[r²SCAN on r²SCAN+rVV10 geometries] bare TiN(100) surface, surface Ti atom (bonded to 5 N, and to C of the adsorbate; 0.1 Å below the adsorbate-free surface's top heavy atom; one of 2 alike) beside the adsorbed product of the step RuCp2 → Ru(C5H5)* + C5H5*, 0.86 nm⁻² coverage (remark: the product may have lower forms): Q_Bader of Ti (ground state) = 1.84 e, final-state Bader charge of Ti, including the core-hole charge = 1.47 e